With HSE, we obtain for rhombohedral GaLaO3 [R-3c] a formation energy of -2.79 eV/atom. With r²SCAN, we obtain for cubic BeC2N2 [P-43m] a formation energy of -0.14 eV/atom. With GGA-PBEsol, we obtain for orthorhombic HoLa3O4Te2 [Amm2] a formation energy of -3.04 eV/atom. In the lab, HgS (phase not stated) shows a formation enthalpy of -58.16 kJ/mol (298 K). Calculations on wurtzite HgS [P6_3mc] with HSE yield a formation energy of -0.25 eV/atom. Calculations on orthorhombic CaCdMg2 [Cmcm] with r²SCAN yield a formation energy of -0.19 eV/atom. With r²SCAN, we obtain for CaMg2N2 [P-3m1] a formation energy of -0.97 eV/atom. Calculations on tetragonal LuP2Ru2 [I4/mmm] with r²SCAN yield a formation energy of -1.08 eV/atom. Calculations on NaPaKr2Cl6 [Fm-3m] with r2SCAN+rVV10 yield a formation energy of -1.76 eV/atom. With r²SCAN, we obtain for orthorhombic K2O2Zn [Ibam] a formation energy of -1.48 eV/atom. Calculations on tetragonal PoPtTh [P4/nmm] with r²SCAN yield a formation energy of -1.15 eV/atom. With r2SCAN+rVV10, we obtain for hexagonal Br2LiPr [P6_3/mmc] a formation energy of -1.57 eV/atom. With r²SCAN, we obtain for tetragonal LiPd5Se [P4/mmm] a formation energy of -0.28 eV/atom. With r2SCAN+rVV10, we obtain for hexagonal CaPPt [P-6m2] a formation energy of -1.25 eV/atom. With r2SCAN+rVV10, we obtain for cubic AgBiBr6Cs2 [Fm-3m] a formation energy of -1.30 eV/atom. Calculations on Cs2ZrF6 [Fm-3m] with GGA-PBEsol yield a formation energy of -3.41 eV/atom. With r²SCAN, we obtain for rhombohedral Ba3Ir4 [R-3m] a formation energy of -0.25 eV/atom. Calculations on hexagonal AlMgPd [P-62m] with r²SCAN yield a formation energy of -0.60 eV/atom. With r2SCAN+rVV10, we obtain for B2 BeCu a formation energy of -0.11 eV/atom. With r2SCAN+rVV10, we obtain for Ba2CaI3Br3 [P-62m] a formation energy of -2.23 eV/atom. When BaN6 (P21/m) is measured, the formation enthalpy is -22 kJ/mol, or -0.0326 eV/atom. With HSE, we obtain for monoclinic BaN6 [C2/m] a formation energy of -0.09 eV/atom. With r²SCAN, we obtain for tetragonal GeSbV [P4/nmm] a formation energy of -0.16 eV/atom. Calculations on orthorhombic CsO6TeV [Ima2] with HSE yield a formation energy of -1.73 eV/atom. With r2SCAN+rVV10, we obtain for cubic MgPtSn [F-43m] a formation energy of -0.71 eV/atom. Calculations on TlB2N2 [Pmc21] with r2SCAN+rVV10 yield a formation energy of -1.01 eV/atom.